r²SCAN+rVV10 gives a film of Nb(110) on MgAl2O4(001) (remark: this method failed a lab check: a work of adhesion's change between two substrates) an interfacial work of separation of 0.99 J/m^2, a Wad (capped at 2γ_metal) of 0.99 J/m^2 and a wetting angle of 127 °.